Formula	Space group	System	Theory	Remark	Result
monoclinic hafnium oxide	-	C incorporated on the Hf sublattice (C(Hf))	DD-RSH-CAM	this charge state isn't settled	minimum C–O interatomic distance in charge state 0 1.26 Å; displacement of C from the lattice site in charge state 0 1.31 Å; minimum C–O interatomic distance in charge state -2 1.28 Å; displacement of C from the lattice site in charge state -2 1.76 Å; minimum C–O interatomic distance in charge state -4 1.44 Å; displacement of C from the lattice site in charge state -4 2.28 Å
InGaZnO4	P2/m	interstitial Fe, with its cations ordered, in the lowest form on its migration path	DFT (PBEsol)	a rival form or path lies close; the supercell may bias an open shell's anisotropy; not checked against measurements	lowest principal value of the force dipole tensor at defect charge q = +2, Fermi level at the top of the valence band (positive when it dilates the crystal) 11.0 eV; middle eigenvalue of the elastic dipole tensor, charge state +2, EF at the valence band maximum (positive for lattice expansion) 14.6 eV; elastic dipole tensor, max. principal value (q = +2, EF at VBM, > 0 for expansion) 32.6 eV
a-SiO2 (4.1 OH/nm²)	-	reaction [C2H3O2]* + Mo(NtBu)2(NMe2)2 → NMe2* + [C2H3O2]Mo(NtBu)2(NMe2) (Mo(NtBu)2(NMe2)2 = bis(tert-butylimido)bis(dimethylamido)molybdenum) at a full inhibitor layer of acetic acid (bound by AcOH + OH* → C2H3O2* + H2O; 3.4 per nm²), less one molecule per cell,, 1.45 nm² cell	ωB97M-V//r²SCAN+rVV10	not checked against measurements; one patch of a glass that a learned potential made; the slab has a lower form	ΔEr for forming the adsorbed products from the non-interacting reactants -1.17 eV
the reaction ZnF2* → ZnF* + F* on Ru(0001)	-	-	r²SCAN+rVV10//rev-vdW-DF2	the same calculation in rev-vdW-DF2 missed its lab check; no saddle was found on the path	activation energy along the proposed path, from the adsorbed reactant 0.37 eV; barrier along the proposed path, relative to the gas-phase reactant -1.92 eV
Si(111), with one OH on each top Si atom	-	reaction O-H* + HfCl4 → O-HfCl3* + HCl (first ligand exchange), 1.15 nm² cell	r²SCAN+rVV10	-	ZPE correction to the adsorption energy of the unreacted adsorbed state 0.05 eV; zero-point energy correction to the reaction energy from the separated reactants to the separated products -0.10 eV